Simulation summary

K9Hg5TlTe5 (P42/m) | r2SCAN+rVV10 | formation energy from the elements -0.83 eV atom⁻¹